crystal, space group, system, functional, remark, result
W2N, P63/mmc, dilute O solute on N's site, r2SCAN meta-GGA, -, dissolution energy at saturation 1.57 eV; volume difference relative to the pure host 0.3 Å³ per solute atom; strongest solute–vacancy binding energy among neighboring sites 0.70 eV
Hf2C, Fd-3m, dilute Ga solute, r2SCAN meta-GGA, it replaces C, dissolution energy at saturation 3.44 eV; volume difference relative to the pure host 13.8 Å³ per solute atom
C49 zirconium disilicide, -, Ca as a dilute alloying solute, r2SCAN meta-GGA, it replaces Zr, dissolution energy at saturation 1.07 eV; volume difference relative to the pure host 7.1 Å³ per solute atom
Cu3Ti-type Cu3Sn, -, Sr as a dilute alloying solute, r2SCAN meta-GGA, it replaces Sn, dissolution energy at saturation 3.00 eV; volume difference relative to the pure host 15.7 Å³ per solute atom